molybdenite (molybdenum(IV) sulfide) (#194), oxygen-titanium pair (O_S–Ti_Mo), 2H polytype, experimental lattice constants, charge state -2 by r2SCAN => Bader charge of S (mean over 2 atoms 4.0 Å from the defect's centre) -0.66 e, Bader charge of Mo (mean over 2 atoms 4.1 Å from the defect's centre) 1.24 e
additional S atom in a-WN, in one cell, at the highest saddle of the easiest endless path, with nearby atoms N 2.17, W 2.25, W 2.26, W 2.58, W 2.64, W 2.84 Å away by r2SCAN (remark: a learned potential made the glass) => Bader charge of S -0.78 e, rough partial volume of S 17.9 Å³, largest displacement of a host atom (one of W) 1.30 Å
Ta (P42/mnm), S trapped at a vacancy, the lowest of the inequivalent Ta sites, S next to 8 Ta by r2SCAN => Bader charge of S -1.40 e, Bader volume of S 18.4 Å³
hydroxylated monoclinic HfO2(-111) surface (2.3 terminal OH/nm², 2.3 bridging OH/nm²), S atom (bonded to C, and to Hf of the surface) of intact adsorbed COS, adsorbed at an areal density of 0.76/nm² by r²SCAN on r²SCAN+rVV10 geometries (remark: at best metastable, as a reacted form is lower) => Bader charge of S (ground state) -0.04 e, Bader charge of S (with the core hole, counting its charge) -0.01 e, adsorbate's gain of Bader electrons with the core hole (which overstates the charge transfer) 0.33
α-cristobalite SiO2(101) surface with 2.4 OSi(CH3)3 and 2.4 OH groups per nm², S atom (in Cl2OS; bonded to O and 2 Cl, and to C of the surface) of reacted SOCl2 (turned into CH3Cl2OS (with CH3 from the slab, on Si)), adsorbed at an areal density of 0.61/nm² by r²SCAN on r²SCAN+rVV10 geometries (remark: one of several forms of this termination; other products may be lower; less sure, as electrons probably drifted into a level that the hole pulls down) => Bader charge of S (with the core hole, counting its charge) 0.72 e, adsorbate's gain of Bader electrons with the core hole (which overstates the charge transfer) 0.54
(NH2 + H)/GaN(10-10) (one Ga-NH2 bond per top Ga, one N-H bond per top N), S atom (in SH; bonded to H, and to Ga of the surface; accepting 2 H bonds from N, donating an H bond to N) of the adsorbed product of the step NH2* + H2S → SH* + NH3, adsorbed at an areal density of 1.01/nm² by r²SCAN on r²SCAN+rVV10 geometries (remark: the product may have lower forms) => Bader charge of S (ground state) -0.63 e, Bader charge of S (with the core hole, counting its charge) -0.37 e, adsorbate's gain of Bader electrons with the core hole (which overstates the charge transfer) 0.41